Calculations on B1 barium telluride with r2SCAN yield a bulk modulus B of 31 GPa. As measured, it has a bulk modulus of 34.1 GPa (298 K, isothermal).
With r2SCAN, we obtain for the (001) facet of Hf<sub>2</sub>ZrN<sub>4</sub> (space group Cmcm, #63) an IP of 5.45 eV.